Simulation summary

| formula | system | functional | remark | segregation energy from a substitutional site in bulk CuAl2 (negative if bound) (most stable site) [eV] |
|---|---|---|---|---|
| Si substituting for Al at the Σ5 (310)[001] symmetric tilt grain boundary in θ-CuAl2 | one solute atom per 0.91 nm² | r2SCAN meta-GGA | not checked against measurements | -0.22 |